We ran HSE06 on r2SCAN geometries on a Ga atom (bonded to 4 O; 3.16 Å from the defect) at interstitial H (charge +1; as a hydroxyl; nearest metals Zn at 2.4 Å, In at 2.5 Å, Zn at 2.8 Å, Zn at 2.9 Å and Ga at 3.2 Å) in low-density amorphous InGaZnO$_{4}$ (4.75 g/cm³) (remark: such values missed their lab check; a learned potential made the glass; includes a lasting rearrangement of the glass) and found that its quadrupole coupling C_Q of ⁷¹Ga is 22.2 MHz.